Computed values

Q: What does PET-OMat-S+D3(BJ) (machine-learned potential) give for CsTlInNbTe4 (space group I222)?
A: The E_form is -0.4 eV atom⁻¹.

Task: estimate the PET-MAD-S 1.6 (machine-learned potential) result for NiCu2In4 (space group R-3m) (+2% biaxial strain in the (0001) plane).
Answer: cell volume per atom 20 Å³ per atom

Q: What does BEEF-vdW give for Ca2Zn4B4ON (space group Cmmm, No. 65) (keeping the Ca2Co4B4ON lattice)?
A: The DOS within ~0.4 eV of E_F is 0.219 states/eV per atom.

Task: estimate the LDA result for Cu2HgSnSe3Te (space group Cm, No. 8).
Answer: cell volume per atom 25 Å³ per atom

Task: estimate the PBEsol result for Mg2CdZnTe2Se2 (space group Pmm2, No. 25).
Answer: polycrystalline longitudinal elastic wave velocity v_l 3.783 km s⁻¹, transverse elastic wave velocity in the polycrystal 1.839 km s⁻¹ and Debye temperature from elastic constants 200.9 K

Q: What does PBEsol give for Pt4Ag (space group I4/m, No. 87) (keeping the Pt4Cu lattice)?
A: The lowest zone-center optical phonon frequency (negative if imaginary) is 123.9 cm-1.

Task: estimate the PBEsol result for Mg4HgZnTe6 (space group P3m1) (remark: doubtful: two programs disagree under PBEsol).
Answer: cell volume per atom 33 Å³ per atom

Q: What does r²SCAN give for AgHg2AlS4 (space group I-42m, No. 121) (remark: doubtful: two programs disagree under PBEsol)?
A: The directionally averaged lattice thermal conductivity κ_L at room temperature is 0.564 W/(m·K), the κ_ph(300 K) perpendicular to the c axis is 0.604 W/(m·K), the κ_L,c(300 K) is 0.485 W/(m·K) and the lattice thermal conductivity (κ_xx + κ_yy + κ_zz)/3 at room temperature with one isotope per element is 0.565 W/(m·K).

Task: estimate the PBEsol result for Sr2SbBr (space group R-3m, No. 166).
Answer: cell volume per atom 35 Å³ per atom

Task: estimate the PET-MAD-S 1.6 (machine-learned potential) result for Na2SrSbF (space group P4/mmm, No. 123).
Answer: cell volume per atom 23 Å³ per atom

Q: What does PET-OMAD-S (machine-learned potential) give for Cd3MgS2Te2 (space group R3m, No. 160) (remark: without LO-TO splitting)?
A: The highest Γ-point phonon frequency is 355 cm-1.

Q: What does r²SCAN give for Na2Bi2O2SSe (space group P4mm, No. 99) (-1.5% axial strain in the [001] direction)?
A: The lowest zone-center optical phonon frequency (negative if imaginary) is -42.09 cm-1, the average ε_∞ is 7.286 and the directionally averaged long-wavelength refractive index is 2.699.